Calculated properties

| compound | space group | case | functional | remark | net spin moment of the cell [μB] | largest spin moment on one atom [μB] |
|---|---|---|---|---|---|---|
| Ga2AlP3 | P3m1 | neutral Al vacancy (site 1 of 2), 36-atom cell | rSCAN | doubtful: the moment doesn't fit the electron count, so bands are partly filled on this k-mesh | 2.762 | 0.256 |
| GeSi11 | P3m1 | neutral Ge vacancy, 48-atom cell | DFT (PBE) | doubtful | 0.223 | 0.043 |
| ordered W0.75Mo0.25S2 | P-6m2 | Sb atom occupying a S lattice site (SbS) (site 2 of 4), 1 in 24 | r2SCAN+D3(BJ) | doubtful: the moment doesn't fit the electron count, so bands are partly filled on this k-mesh | 0.875 | 0.131 |
| FeH6Sr2 | Fm-3m | neutral H vacancy (VH), 36-atom cell | DFT (PBE) | - | 1 | 0.504 |